{"formula": "a-In-Zn-O (cation ratio In:Zn = 1:2)", "case": "O atom (bonded to 2 In and 3 Zn at 1.99 to 2.29 Å), melt-quench model no. 4, without defects", "xc": "DFT (r2SCAN)", "remark": "such values missed their lab check; a learned potential made the glass", "¹⁷O quadrupolar coupling constant C_Q [MHz]": -2.53, "η (EFG)": 0.68}
{"formula": "amorphous As2Se3", "case": "reaction As-Se + H2 → As-H + H-Se of one molecule with one As-Se bond, at one 2.44 Å bond picked for a low transition state, with the attacked As bonded to 3 Se, and the leaving Se to 2 As at an angle of 84° to the bond", "xc": "r2SCAN+rVV10", "remark": "this method missed its lab check on reaction energies; a learned potential made the glass", "free energy change of the reaction at 25 °C with every gaseous species at 1 bar [eV]": 0.70, "free energy change of the reaction at 400 °C with every gaseous species at 1 bar [eV]": 1.14, "free energy change of the reaction at 900 °C with every gaseous species at 1 bar [eV]": 1.73}
{"formula": "Ru(dmbd)(CO) adsorbed on Al/Ru-terminated RuAl(110)", "case": "dmbd: 2,3-dimethylbutadiene", "xc": "rev-vdW-DF2", "remark": "this method missed its lab check", "formation energy relative to Ru(s), CH₄(g), H₂O(g) and H₂(g) [eV]": 5.52}
{"formula": "bare (0001) surface of α-Al₂O₃", "case": "S atom (bonded to O and Al of the surface) of adsorbed atomic S, coverage 0.73 × 10¹⁴ cm⁻²", "xc": "r2SCAN on r2SCAN+rVV10 geometries", "S Bader charge (ground state) [e]": -0.30}